Calculated properties

According to DFT (r2SCAN), RbAlAs2O7 [P-1] has a number of electrons in occupied 4p states per As atom of 1.2, a centre of gravity of the occupied As 4p states with respect to the top of the valence band of -4.81 eV, a number of electrons in occupied 2p states per O atom of 5.0 and a centre of gravity of the occupied O 2p states with respect to the top of the valence band of -2.35 eV.
At the hybrid DFT (HSE06) level, Na4CaH6 [Cmcm] shows a theoretical bandgap of 4.1 eV.